According to r2SCAN+rVV10, Cl adatom on a freestanding 1T-phase ZrSe2 monolayer (remark: depends on the cell's size; not checked against measurements) has a formation energy of the neutral defect relative to gas-phase Cl2 of -0.13 eV.
At the rev-vdW-DF2 level, gallium atom replacing tellurium in a free-standing 2H-MoTe2 monolayer (remark: not checked against measurements) shows an E_f (q = 0) vs. solid Ga and solid Te of 1.95 eV.
According to hybrid DFT (HSE06), a single Pd atom adsorbed on a suspended 2H-MoS2 monolayer (remark: a hybrid suits the metal reservoir poorly; not checked against measurements) has a defect formation energy in the neutral charge state, with the Pd chemical potential set by fcc Pd of 1.33 eV.
According to rev-vdW-DF2, O2 substituting for S in freestanding single-layer GaS (remark: not checked against measurements) has a formation energy in the neutral charge state with gas-phase O2 and α-S as references of -3.86 eV.
According to r2SCAN+rVV10, the Cl_Se defect in freestanding single-layer 2H-WSe2 at +2% biaxial strain (remark: depends on the cell's size; a carrier spreads over the cell; a lower bound, as the guest's own compounds aren't counted; not checked against measurements) has a defect formation energy in the neutral charge state, W-rich limit, Cl2 gas as the Cl reservoir of 0.22 eV and a defect formation energy in the neutral charge state, Se-rich limit, Cl2 gas as the Cl reservoir of 1.02 eV.
At the rev-vdW-DF2 level, free-standing 1T-SnS2 monolayer with As at the S site (remark: a lower bound, as the guest's own compounds aren't counted; not checked against measurements) shows an E^f[D^0] at the Sn-rich limit, with solid As as the As reservoir of 1.51 eV and an E^f[D^0] at the S-rich limit, with solid As as the As reservoir of 2.07 eV.
According to rev-vdW-DF2, sodium atom replacing tungsten in a free-standing 2H-WS2 monolayer (remark: not checked against measurements) has a formation energy of the neutral defect, referenced to bcc Na and bcc W of 5.05 eV.
According to hybrid DFT (HSE06), Cl adatom on a freestanding 1T-phase PtSe2 monolayer (remark: a hybrid suits the metal reservoir poorly; not checked against measurements) has a formation energy of the neutral defect relative to gas-phase Cl2 of 0.30 eV.
At the rev-vdW-DF2 level, Ga-doped puckered GeS monolayer, Ga on the Ge sublattice, free-standing (remark: not checked against measurements) shows a formation energy when neutral (from solid Ga and diamond-structure Ge) of 0.27 eV.
According to hybrid DFT (HSE06), free-standing 1T-PtS2 monolayer with Rh at the Pt site (remark: a hybrid suits the metal reservoir poorly; a lower bound, as the guest's own compounds aren't counted; not checked against measurements) has a formation energy of the neutral defect under Pt-rich conditions, with μ_Rh referenced to fcc Rh of 0.64 eV and a formation energy of the neutral defect under S-rich conditions, with μ_Rh referenced to fcc Rh of -0.80 eV.
According to rev-vdW-DF2, H on N's site in free-standing monolayer h-BN (remark: depends on the cell's size; not checked against measurements) has a formation energy when neutral (from H2 gas and N2 gas) of 5.98 eV.
At the r2SCAN+rVV10 level, Cl replacing one Se atom in an isolated Janus MoSSe monolayer of 2H type (remark: not checked against measurements) shows a defect formation energy in the neutral charge state, with chemical potentials set by Cl2 gas and solid Se of 0.66 eV.
At the rev-vdW-DF2 level, free-standing 1T-HfS2 monolayer with Y at the Hf site (remark: depends on the cell's size; not checked against measurements) shows a formation energy when neutral (from hcp Y and hcp Hf) of 0.33 eV.
At the r2SCAN+rVV10 level, free-standing 1T-SnSe2 monolayer with Ge at the Sn site (remark: a lower bound, as the guest's own compounds aren't counted; not checked against measurements) shows a defect formation energy in the neutral charge state, Sn-rich limit, bulk diamond-cubic Ge as the Ge reservoir of 0.96 eV and a defect formation energy in the neutral charge state, Se-rich limit, bulk diamond-cubic Ge as the Ge reservoir of -0.15 eV.
At the r2SCAN+rVV10 level, Hf vacancy in freestanding monolayer 1T-HfSe2 (remark: depends on the cell's size; not checked against measurements) shows an E_f (q = 0) vs. hcp Hf of 6.68 eV, a ΔEf, neutral charge state, Hf-rich conditions of 6.68 eV and a ΔEf, neutral charge state, Se-rich conditions of 2.27 eV.
At the r2SCAN+rVV10 level, Au on Se's site in free-standing monolayer 2H-MoSe2 (remark: not checked against measurements) shows a formation energy when neutral (from fcc Au and solid Se) of 3.23 eV.
According to rev-vdW-DF2, P on In's site in free-standing monolayer InSe (remark: not checked against measurements) has a formation energy when neutral (from black P and solid In) of 2.12 eV.
According to r2SCAN+rVV10, O replacing one Se atom in an isolated Janus WSSe monolayer of 2H type (remark: not checked against measurements) has a defect formation energy in the neutral charge state, with chemical potentials set by O2 gas and solid Se of -2.05 eV.
At the rev-vdW-DF2 level, Sb on Sn's site in free-standing monolayer SnS (puckered) (remark: not checked against measurements) shows a neutral-defect formation energy with μ_Sb from solid Sb and μ_Sn from α-Sn of 1.42 eV.
According to rev-vdW-DF2, Zr vacancy in freestanding monolayer 1T-ZrS2 (remark: depends on the cell's size; not checked against measurements) has an E_f (q = 0) vs. hcp Zr of 6.99 eV, a ΔEf, neutral charge state, Zr-rich conditions of 6.99 eV and a ΔEf, neutral charge state, S-rich conditions of 2.29 eV.
At the hybrid DFT (HSE06) level, Ge_P substitutional impurity in free-standing 2D black phosphorus (phosphorene) (remark: not checked against measurements) shows a formation energy when neutral (from diamond-structure Ge and black P) of 1.02 eV and a formation energy when neutral (with P from the monolayer itself and the rest from the elements) of 1.03 eV.
At the rev-vdW-DF2 level, W interstitial impurity inside a free-standing trigonal-prismatic (2H) WTe2 monolayer (remark: not checked against measurements) shows a neutral defect formation energy referenced to bcc W of 2.46 eV.
At the hybrid DFT (HSE06) level, N on an outer site of S in free-standing monolayer TiS3 (remark: a lower bound, as the guest's own compounds aren't counted; not checked against measurements) shows a defect formation energy in the neutral charge state, Ti-rich limit, N2 gas as the N reservoir of 0.48 eV and a defect formation energy in the neutral charge state, S-rich limit, N2 gas as the N reservoir of 1.98 eV.